{"formula": "intermetallic Ni3PdZn4", "sg": "R-3m", "xc": "r2SCAN", "reflectance at a wavelength of 450 nm [%]": 46, "reflectance at a wavelength of 550 nm [%]": 53, "reflectance at a wavelength of 633 nm [%]": 58, "reflectance at a wavelength of 650 nm [%]": 59}
{"formula": "intermetallic CaScPt2Ga4", "sg": "Amm2", "xc": "r2SCAN", "reflectance at a wavelength of 450 nm [%]": 53, "reflectance at a wavelength of 550 nm [%]": 55, "reflectance at a wavelength of 633 nm [%]": 54, "reflectance at a wavelength of 650 nm [%]": 54}
{"formula": "Zr2TaGe2", "sg": "P4/mbm", "xc": "r2SCAN", "reflectance at a wavelength of 450 nm [%]": 44, "reflectance at a wavelength of 550 nm [%]": 46, "reflectance at a wavelength of 633 nm [%]": 47, "reflectance at a wavelength of 650 nm [%]": 48}
{"formula": "Ba6Ni25S27 (barium nickel sulfide)", "sg": "Pm-3m", "xc": "r2SCAN", "reflectance at a wavelength of 450 nm [%]": 25, "reflectance at a wavelength of 550 nm [%]": 42, "reflectance at a wavelength of 633 nm [%]": 39, "reflectance at a wavelength of 650 nm [%]": 41}
{"formula": "SrLa3O4Se3", "sg": "Amm2", "xc": "r2SCAN", "reflectance at a wavelength of 450 nm [%]": 26, "reflectance at a wavelength of 550 nm [%]": 32, "reflectance at a wavelength of 633 nm [%]": 33, "reflectance at a wavelength of 650 nm [%]": 33}
{"formula": "intermetallic FePt2", "sg": "I4/mmm", "xc": "r2SCAN", "reflectance at a wavelength of 450 nm [%]": 61, "reflectance at a wavelength of 550 nm [%]": 67, "reflectance at a wavelength of 633 nm [%]": 70, "reflectance at a wavelength of 650 nm [%]": 71}
{"formula": "intermetallic BaMg3Zn", "sg": "P6_3/mmc", "xc": "r2SCAN", "reflectance at a wavelength of 450 nm [%]": 62, "reflectance at a wavelength of 550 nm [%]": 60, "reflectance at a wavelength of 633 nm [%]": 60, "reflectance at a wavelength of 650 nm [%]": 60}
{"formula": "SrWNiP2", "sg": "I-4m2", "xc": "r2SCAN", "reflectance at a wavelength of 450 nm [%]": 37, "reflectance at a wavelength of 550 nm [%]": 44, "reflectance at a wavelength of 633 nm [%]": 44, "reflectance at a wavelength of 650 nm [%]": 44}
{"formula": "ScMgPdIn", "sg": "F-43m", "xc": "r2SCAN", "reflectance at a wavelength of 450 nm [%]": 33, "reflectance at a wavelength of 550 nm [%]": 37, "reflectance at a wavelength of 633 nm [%]": 53, "reflectance at a wavelength of 650 nm [%]": 55}
{"formula": "intermetallic IrPdSn2", "sg": "Pmc2_1", "xc": "r2SCAN", "reflectance at a wavelength of 450 nm [%]": 48, "reflectance at a wavelength of 550 nm [%]": 51, "reflectance at a wavelength of 633 nm [%]": 57, "reflectance at a wavelength of 650 nm [%]": 57}
{"formula": "Pd6ScO8 (palladium scandium oxide)", "sg": "Fm-3m", "xc": "r2SCAN", "reflectance at a wavelength of 450 nm [%]": 29, "reflectance at a wavelength of 550 nm [%]": 34, "reflectance at a wavelength of 633 nm [%]": 33, "reflectance at a wavelength of 650 nm [%]": 32}
{"formula": "intermetallic TiCoPdSn", "sg": "F-43m", "xc": "r2SCAN", "reflectance at a wavelength of 450 nm [%]": 42, "reflectance at a wavelength of 550 nm [%]": 43, "reflectance at a wavelength of 633 nm [%]": 45, "reflectance at a wavelength of 650 nm [%]": 45}
{"formula": "Sc2IrPt3Ge4 (scandium iridium platinum germanide)", "sg": "P-4m2", "xc": "r2SCAN", "reflectance at a wavelength of 450 nm [%]": 46, "reflectance at a wavelength of 550 nm [%]": 52, "reflectance at a wavelength of 633 nm [%]": 52, "reflectance at a wavelength of 650 nm [%]": 53}
{"formula": "Ni2ZnGe2 (nickel zinc germanide)", "sg": "P-3m1", "xc": "r2SCAN", "reflectance at a wavelength of 450 nm [%]": 48, "reflectance at a wavelength of 550 nm [%]": 55, "reflectance at a wavelength of 633 nm [%]": 56, "reflectance at a wavelength of 650 nm [%]": 55}
{"formula": "ε-Hf3N2", "xc": "r2SCAN", "reflectance at a wavelength of 450 nm [%]": 46, "reflectance at a wavelength of 550 nm [%]": 50, "reflectance at a wavelength of 633 nm [%]": 54, "reflectance at a wavelength of 650 nm [%]": 54}
{"formula": "intermetallic SmCuIn", "sg": "P-62m", "xc": "r2SCAN", "reflectance at a wavelength of 450 nm [%]": 46, "reflectance at a wavelength of 550 nm [%]": 54, "reflectance at a wavelength of 633 nm [%]": 50, "reflectance at a wavelength of 650 nm [%]": 51}